Simulation summary

Calculations on a V_{Zn}[0] center in Zn6Ba3Si4TeO20 (C2/m, #12) with r2SCAN (remark: unsure) yield a vacancy-induced change in total magnetic moment of 0.00 μB. Calculations on pyrochlore iridate Y2Ir2O7 with r2SCAN yield a ΔEf of -2.30 eV atom⁻¹. Calculations on the (311) surface of intermetallic Ru2VIn (Fm-3m, #225) with r2SCAN yield a surface energy per unit area of 2.31 J m⁻². Calculations on the lanthanum aluminum oxide LaAl12O19 (P63mc, #186) with r2SCAN (remark: the magnetic order is undecided) yield a maximum atomic magnetic moment μ_max of 0.33 μB, a spontaneous magnetization of 0.03 T, an abs(P(EF)) of 80 % and a min(E_non-FM) − EFM of -1 meV per magnetic atom.